Simulation summary

crystal	symmetry	theory	calculated band gap E_g [eV]
cesium strontium mercury bromide (Cs2SrHgBr6)	Fm-3m	r2SCAN+rVV10	2.52